Computed values

When Sc4AsTeSe2 [No. 10] is calculated with r2SCAN meta-GGA, the electron occupation of the 5s subshell per tellurium atom is 1.7, the occupied Te 5s band center relative to the Fermi level is -12.82 eV, the electron occupation of the 5p subshell per tellurium atom is 4.7, the occupied Te 5p band center relative to the Fermi level is -4.38 eV, the electron occupation of the 4p subshell per selenium atom is 4.8 and the occupied Se 4p band center relative to the Fermi level is -5.06 eV.
We ran r2SCAN meta-GGA on Li2BeB2O5 [C2/c] and found that its principal component of the electric field gradient at the lithium site is -0.22 ×10²¹ V/m², its EFG asymmetry parameter η at the Li site is 0.75, its magnitude of the Li quadrupole coupling constant is 0.212 MHz, its highest Li NQR frequency is 0.116 MHz, its principal component of the electric field gradient at the beryllium site is 0.093 ×10²¹ V/m² and its EFG asymmetry parameter η at the Be site is 0.89.